Computed values

According to PET-OMat-S (machine-learned potential), MnCo₂Pb [Fm3̄m] has a volume of 14.1 Å³/atom.